Computed values

According to r2SCAN+rVV10, a vacuum-separated ZrO2 (001) slab containing 6 cation planes and constructed from the tetragonal structure (space group P42/nmc) (+1.5% biaxially strained bare slab, indexed to a 3.6 × 3.6 × 5.2 Å cell) (remark: this method missed its lab check; it may have no barrier to the lower form; only metastable) has an interlayer relaxation between cation layers 1 and 2 relative to the bulk (numbered from the surface, averaged over both faces) of 5.2 %, an interlayer relaxation between cation layers 2 and 3 relative to the bulk (numbered from the surface, averaged over both faces) of 0.5 % and an interlayer relaxation between cation layers 3 and 4 relative to the bulk (numbered from the surface, averaged over both faces) of 0.7 %.